{"formula": "CH3C(C)C(C)CH3* dissociation to CH3C(C)C(C)CH2* + H* at the (10-11) surface of ruthenium", "xc": "optB88-vdW//rev-vdW-DF2", "remark": "the same calculation in rev-vdW-DF2 missed its lab check", "activation barrier from the adsorbed reactant [eV]": 0.93}
{"formula": "reaction MoH(Cp)* → Mo(Cp)* + H* on Mo(321)", "xc": "RPBE//rev-vdW-DF2", "activation barrier from the adsorbed reactant [eV]": 0.16}